{"compound": "the gas-phase oxygen transfer Pt(acac)2 + N2O → PtO(acac)2 + N2", "system": "acac: acetylacetonate", "method": "PBE0-D3(BJ)//ωB97X-D3(BJ)", "remark": "the same calculation in ωB97M-V missed its lab check on transition metals' reaction enthalpies", "molar reaction enthalpy ΔrH at T = 298 K [kJ mol⁻¹]": 103.9}
{"compound": "the gas-phase protolysis SiH(N(CH3)2)(OCH3)2 + CH3OH → Si(N(CH3)2)(OCH3)3 + H2", "method": "ωB97M-V//ωB97X-D3(BJ)", "molar reaction enthalpy ΔrH at T = 298 K [kJ mol⁻¹]": -112.5, "Gibbs free energy of reaction at 100 °C and 1 bar [kJ mol⁻¹]": -93.2, "Gibbs free energy of reaction at 200 °C and 1 bar [kJ mol⁻¹]": -88.0, "Gibbs free energy of reaction at 300 °C and 1 bar [kJ mol⁻¹]": -83.0, "Gibbs free energy of reaction at 400 °C and 1 bar [kJ mol⁻¹]": -78.1}
{"compound": "Zr(N(CH3)2)4(g) + HCOOH(g) → Zr(N(CH3)2)3(HCOO)(g) + HN(CH3)2(g)", "method": "ωB97M-V//ωB97X-D3(BJ)", "remark": "this method missed its lab check on transition metals' reaction enthalpies", "molar reaction enthalpy ΔrH at T = 298 K [kJ mol⁻¹]": -111.3, "Gibbs free energy of reaction at 100 °C and 1 bar [kJ mol⁻¹]": -110.9, "Gibbs free energy of reaction at 200 °C and 1 bar [kJ mol⁻¹]": -111.3, "Gibbs free energy of reaction at 300 °C and 1 bar [kJ mol⁻¹]": -111.9, "Gibbs free energy of reaction at 400 °C and 1 bar [kJ mol⁻¹]": -112.5}
{"compound": "gas-phase oxidative addition Rh(MeCp) + PH3 → RhH(MeCp)(PH2)", "method": "PBE0-D3(BJ)//ωB97X-D3(BJ)", "remark": "the same calculation in ωB97M-V missed its lab check on transition metals' reaction enthalpies", "molar reaction enthalpy ΔrH at T = 298 K [kJ mol⁻¹]": -194.3}